Computed values

[r2SCAN+U] FeAg₂F₅ (space group Immm, No. 71): separation of the two highest valence bands in the VBM spin channel = 0.07 eV